Calculated properties

## Ba3YIr2O9 (space group No. 164)
r2SCAN meta-GGA results
Vzz(Ir): -0.78 ×10²¹ V/m²
ηQ(Ir): 0.00
modulus of the iridium nuclear quadrupole coupling e²Qq/h: 15.4 MHz
highest Ir NQR frequency: 7.69 MHz

## Ag2CdSnS4 (space group No. 6)
HSE06+SOC results
S (undoped, 300 K): -439 uV/K
S (undoped, 600 K): -242 uV/K
S (undoped, 900 K): -176 uV/K